DFT results

* hydroxylated α-cristobalite SiO2(101) (single silanols, 4.9 OH/nm²), reaction O-BMe2* + NH3 → O-BMe(NH2)* + CH4 (co-reactant's ligand exchange; following O-H* + BMe3 → O-BMe2* + CH4; the grafted B is bonded to one O of the surface), computational cell spanning 1.63 nm^2: HSE06-D3(BJ)//r2SCAN+rVV10 (remark: r2SCAN+rVV10 missed its lab check on barriers) ΔE‡ relative to the adsorbed reactants 1.65 eV, TS energy relative to isolated reactants 0.62 eV, reverse activation energy relative to the adsorbed products 2.11 eV